Simulation summary

| formula | symmetry | system | theory | remark | top zone-centre optical mode [1/cm] |
|---|---|---|---|---|---|
| orthorhombic ordered ZnS0.5Se0.25Te0.25 | Amm2, #38 | - | SevenNet-0+D3(BJ) (machine-learned potential) | without LO-TO splitting | 260 |
| trigonal Ti2ZrSe6 | P-3m1, #164 | - | r2SCAN+D3(BJ) | without LO-TO splitting | 299 |
| ε-SnCu3 | Pmmn, #59 | biaxially strained by -3.6% in the (010) plane | PBEsol | without LO-TO splitting | 252 |
| Sr2Ag2CoO2S2 | I4/mmm | - | r2SCAN | without LO-TO splitting | 493 |
| MnFeZn4 | P4/mmm | - | PET-OMat-S (machine-learned potential) | without LO-TO splitting | 231 |
| ScGe2TaO6 | Amm2 | - | r2SCAN | without LO-TO splitting | 756 |
| cubic Cu6BSn2 | Fm-3m, #225 | - | GAM | without LO-TO splitting | 552 |
| monoclinic Mo2ZrO8 | C2/m, #12 | - | HSE06+D3(BJ) | without LO-TO splitting | 1044 |
| trigonal Cd3BeS3Se | P3m1, #156 | pressurized to 1 GPa | r2SCAN+D4 | without LO-TO splitting | 551 |
| tetragonal IrTi2 | I4/mmm, #139 | - | r2SCAN | without LO-TO splitting | 367 |
| rhombohedral ZnCuNiSr | R3m, #160 | - | BLYP | without LO-TO splitting | 233 |
| Ti2TaNbGe2 | P-4m2 | - | PBEsol | without LO-TO splitting | 287 |
| tetragonal AlB2N3 | I-4m2, #119 | biaxially strained by +1% in the (001) plane | r2SCAN | without LO-TO splitting | 1111 |
| Cu2TiF6 | P-31m | - | PBEsol | without LO-TO splitting | 500 |
| cubic Au3BaSi | Pm-3m, #221 | - | PET-MAD-S 1.6 (machine-learned potential) | without LO-TO splitting | 276 |
| orthorhombic PdHf2Si2 | Immm, #71 | pressurized to 4.5 GPa | r2SCAN | without LO-TO splitting | 481 |